First-principles data

Crystal  Space group  Theory  Result
PbNi2Tb6  Immm, #71  r2SCAN  density 9.10 g/cc; signed distance to the hull of all other phases (positive above) 39 meV atom⁻¹; DOS at the Fermi level 0.85 per eV per atom
ZrIr5AuAl3  I4/mmm  r2SCAN  density 15.09 g/cc; signed distance to the hull of all other phases (positive above) 40 meV atom⁻¹; energy of cohesion 6.42 eV/atom; DOS at the Fermi level 0.41 per eV per atom